| Crystal | Symmetry | Method | Density of states within about 0.2 eV of the Fermi level [states/eV per atom] |
|---|---|---|---|
| Zr$_2$Hf$_2$C$_3$N | R$\bar{3}$m | rev-vdW-DF2 | 0.156 |